We ran MACE-MPA-0 (machine-learned potential) on Ti2N2O (space group C2/m) and found that its volume is 11.1 Å³ per atom. When the tantalum rhodium germanide TaRhGe (space group F-43m, #216) is calculated with DFT-HSE06, the theoretical smallest direct gap is 2.245 eV. We ran DFT-r2SCAN on Rh₃Cu₆InSn₂ intermetallic (space group C2/m, #12) (shear strain of +4.5% between the [010] and [100] directions) and found that its mean distance to the nearest neighbour is 2.674 Å, its shortest distance from Rh to its first shell of neighbours is 2.672 Å and its longest distance from Rh to its first shell of neighbours is 2.796 Å. When the rubidium lanthanum thallium selenide RbLa₂TlSe₄ (space group P-6m2, #187) (at the lattice parameters of RbY₂TlSe₄) is calculated with DFT-HSE06, the theoretical band gap is 2.25 eV. When AgYScAl intermetallic (space group F-43m, #216) is calculated with DFT (LDA), the bulk modulus is 84 GPa. We ran DFT-r2SCAN on HgBe₂SSe₂ (space group P3m1, #156) and found that its electron effective mass is 0.18 electron masses. We ran DFT-PBEsol on Ga₃Al₂BAs₆ (space group P3m1, #156) ((0001) biaxial strain, ε = -0.8%) and found that its volume is 21.0 Å³ per atom. When Ru₄PtAl₅ intermetallic (space group P4/mmm, #123) (at the lattice parameters of Co₄PtAl₅) is calculated with r²SCAN-L, the density of states within about 0.2 eV of the Fermi level is 0.508 states/eV per atom. We ran MS-PBEl on Si₅C₃ (space group I-42m, #121) (uniaxial strain ε = +3% along [001]) and found that its energy relative to the unstrained cell is 8.450 meV/atom and its uniaxial stress, positive in tension is 7.391 GPa. When the sodium lithium sulfide NaLi₃S₂ (space group P-4m2, #115) is calculated with DFT-r2SCAN, the lattice constant a is 4.195 Å, the lattice constant c is 5.928 Å, the density is 1.718 g/cm³ and the mean distance to the nearest neighbour is 2.548 Å. We ran DFT-PBEsol on the potassium lithium bismuth antimonide K₂Li₄BiSb (space group Pmm2, #25) (uniaxial strain ε = -2.25% along [001]) and found that its volume is 27.3 Å³ per atom. When WRu₂Ni intermetallic (space group P4/mmm, #123) (uniaxial strain ε = -2% along [001]) is calculated with r²SCAN-L, the volume is 13.5 Å³ per atom. When TiPtIn (space group P63/mmc) is calculated with PET-OMat-S (machine-learned potential), the formation energy is -0.56 eV per atom. We ran DFT (LDA) on B2 TiCo (space group Pm-3m, #221) (shear strain of +4.5% between the [001] and [110] directions) and found that its density of states within about 0.2 eV of the Fermi level is 1.325 states/eV per atom, its mean Fermi velocity is 3.224 10⁵ m/s and its largest spin moment on one atom is 0.000 μB. When the cesium lithium magnesium telluride CsLiMgTe₂ (space group I-4m2, #119) is calculated with WC, the hole mass (harmonic mean over directions) is 0.999 m_e. When fluorite-type Al2Cu (space group Fm-3m) is calculated with DFT-HSE06 (remark: doubtful: it includes the strain energy of another functional's geometry), the energy relative to the I4/mcm structure is -24.51 meV/atom. When MgCd2ZnTe4 (space group Pmm2) is calculated with DFT-HSE06, the theoretical band gap is 2.01 eV. When Pb₂GeSiS₈ (space group C2/m, #12) is calculated with DFT-r2SCAN, the formation energy is -0.09 eV per atom. When Mo2N (space group R-3m) (at 2 GPa) is calculated with DFT-HSE06 (remark: without LO-TO splitting), the highest zone-center phonon is 671 cm⁻¹. We ran rev-vdW-DF2 on ZrHfS₃Se (space group P3m1, #156) and found that its electron effective mass is 0.61 electron masses. When Mg2La2Ag2Si3Ge (space group C2) is calculated with DFT-r2SCAN, the lattice constant a is 6.108 Å, the lattice constant b is 11.09 Å, the lattice constant c is 6.106 Å, the density is 5.614 g/cm³, the mean distance to the nearest neighbour is 2.670 Å and the β of the conventional cell is 90.30 °. We ran TM on TaCu intermetallic (space group P-6m2, #187) and found that its formation energy is 0.29 eV per atom. When the barium strontium sulfide BaSr₃S₄ (space group P4/mmm, #123) is calculated with DFT-r2SCAN (remark: doubtful), the electron effective mass is 0.44 electron masses. We ran DFT-r2SCAN on Ba2MgAl7 (space group P-4m2) (on the lattice of Ba2ZnAl7) and found that its mean distance to the nearest neighbour is 2.841 Å and its mean distance from the Mg site to its 4 nearest neighbours is 2.756 Å. When Cu₂CdGeSe₃Te (space group Cm, #8) (uniaxial strain ε = +0.5% along [010]) is calculated with GW (G₀W₀@r²SCAN), the theoretical smallest direct gap is 0.279 eV. When Ta₂W₃Mo₄ intermetallic (space group P-3m1, #164) is calculated with DFT-r2SCAN (remark: doubtful), the density of states within about 0.2 eV of the Fermi level is 0.361 states/eV per atom. We ran r²SCAN+D4 on SrMg₂TeO₆ (space group R-3, #148) (at a pressure of 5 GPa) (remark: without LO-TO splitting) and found that its highest zone-center phonon is 786 cm⁻¹. When SrCaAl (space group P4/nmm) (on the lattice of SrCaZn) is calculated with AM05, the density of states within about 0.2 eV of the Fermi level is 1.067 states/eV per atom. When GdAgGa₂Al intermetallic (space group I-4m2, #119) is calculated with DFT-r2SCAN, the transverse speed of sound in a polycrystal is 2.723 km/s and the elastic Debye temperature is 336.2 K. When CdAgZn intermetallic (space group P-6m2, #187) is calculated with LAK, the density of states within about 0.2 eV of the Fermi level is 0.262 states/eV per atom and the mean Fermi velocity is 11.32 10⁵ m/s. We ran HISS+SOC on TaZr2S6 (space group P-3m1) and found that its theoretical band gap is 0.00 eV. We ran DFT-PBEsol on Mg₂CdHgZn₂Te₆ (space group P2, #3) ((001) biaxial strain, ε = +2.4%) (remark: without LO-TO splitting) and found that its highest zone-center phonon is 251 cm⁻¹.